{"formula": "Al7BN8", "sg": "Cm", "case": "iron substitutional on aluminum (Fe_Al), ordered compound, not a random alloy, Wyckoff site 4b, 4 × N at d_avg = 1.90 Å", "xc": "HSE06", "minimum Fe–N interatomic distance in charge state +2 [Å]": 1.73, "off-center displacement of Fe (charge state +2) [Å]": 0.11, "minimum Fe–N interatomic distance in charge state 0 [Å]": 1.91, "off-center displacement of Fe (charge state 0) [Å]": 0.03, "minimum Fe–N interatomic distance in charge state -1 [Å]": 2.00, "off-center displacement of Fe (charge state -1) [Å]": 0.06}